First-principles data

crystal & case & functional & remark & thermochemical threshold at 0 K [eV] \\
\hline
gas-phase dissociative electron attachment e⁻ + HfI(NMe2)2 → HfI(NMe2) + NMe2⁻ & - & ωB97M-V//ωB97X-D3(BJ) & not checked against measurements & 3.43 \\
gas-phase dissociative ionization e⁻ + Ti(MeCp)I3 → Ti(MeCp)I2 + I⁺ + 2 e⁻ & - & PBE0-D3(BJ)//ωB97X-D3(BJ) & not checked against measurements; includes a large, rough spin-orbit shift & 12.63 \\
the gas-phase dissociative electron attachment e⁻ + InMe(SH) → InMe + SH⁻ & - & B2GP-PLYP-D3(BJ)//ωB97X-D3(BJ) & not checked against measurements & -0.39 \\
dissociative electron attachment to gas-phase TeO(OH)$_{2}$ producing TeO(OH)⁻ and OH & - & ωB97M-V//ωB97X-D3(BJ) & not checked against measurements & 1.47 \\
Cl⁻ formation from gaseous HfCl$_{3}$(NC$_{4}$H$_{8}$) by electron-induced ion-pair dissociation, leaving HfCl$_{2}$(NC$_{4}$H$_{8}$)⁺ & ligand: pyrrolidino & ωB97M-V//ωB97X-D3(BJ) & not checked against measurements & 8.43 \\
the gas-phase dissociative ionization e⁻ + MoH6 → MoH5 + H⁺ + 2 e⁻ & - & ωB97M-V//ωB97X-D3(BJ) & not checked against measurements & 15.99 \\
Br⁻ formation from gaseous SiBr$_{4}$ by electron-induced ion-pair dissociation, leaving SiBr$_{3}$⁺ & - & B2GP-PLYP-D3(BJ)//ωB97X-D3(BJ) & not checked against measurements & 8.04 \\
dissociative ionization of gaseous AsOCl$_{2}$ into AsOCl + Cl⁺ + 2 e⁻ by electron impact & - & B2GP-PLYP-D3(BJ)//ωB97X-D3(BJ) & not checked against measurements & 13.92 \\
OH⁻ formation from SnF(OH) by gas-phase DEA with loss of neutral SnF & - & r2SCAN-D4//ωB97X-D3(BJ) & not checked against measurements & 2.46 \\
gas-phase EI fragmentation pathway NbO(OH) + e⁻ → [NbO]⁺ + OH + 2e⁻ & - & B2GP-PLYP-D3(BJ)//ωB97X-D3(BJ) & not checked against measurements & 11.79 \\
gas-phase dissociative electron attachment e⁻ + SnMe3(CH2Ph) → SnMe2(CH2Ph) + CH3⁻ & - & r2SCAN-D4//ωB97X-D3(BJ) & not checked against measurements & 2.75 \\
gas-phase dissociative ionization e⁻ + AlMe(NH2)2 → AlMe(NH2) + NH2⁺ + 2 e⁻ & - & r2SCAN-D4//ωB97X-D3(BJ) & not checked against measurements & 15.43 \\
gas-phase dissociative electron attachment e⁻ + iPrNH2 → NHiPr + H⁻ & parent molecule: isopropylamine & PBE0-D3(BJ)//ωB97X-D3(BJ) & not checked against measurements & 3.51 \\
dissociative ionization of gaseous PtOBr$_{2}$ into PtBr$_{2}$ + O⁺ + 2 e⁻ by electron impact & - & r2SCAN-D4//ωB97X-D3(BJ) & not checked against measurements; a ground state's spin is unsure & 16.67 \\
gas-phase dissociative ionization e⁻ + CH2=CF → CF + CH2⁺ + 2 e⁻ & parent molecule: 1-fluorovinyl radical & B2GP-PLYP-D3(BJ)//ωB97X-D3(BJ) & not checked against measurements & 15.56 \\
gas-phase ion-pair formation e⁻ + MeSH → SMe⁺ + H⁻ + e⁻ & parent molecule: methanethiol & CCSD(T)//ωB97X-D3(BJ) & not checked against measurements & 12.16 \\